Simulation summary

MgHf2N3(203) slab in Pnma by r²SCAN -> surface energy 1.53 J/m²
Nb4W2Mo3 in P-3m1, (01-13) surface by r²SCAN -> surface energy 2.87 J/m²
AgZnInSe3 in C2221, (100) surface by r²SCAN -> surface energy 0.43 J/m²
BaPbHf2O6(01-15) slab in R3 by r²SCAN -> surface energy 1.26 J/m²
Bi2O2Se(001) slab in I4/mmm by r²SCAN (remark: may be polar) -> surface energy 1.49 J/m²
Ta13W3(011) slab in Amm2 by r²SCAN -> surface energy 2.85 J/m²
RbTl2Sn2 in I4/mmm, (001) surface by r2SCAN+rVV10 -> surface energy 0.54 J/m²
Sr2Ga2O5(001) slab in Pbca by r²SCAN -> surface energy 1.15 J/m²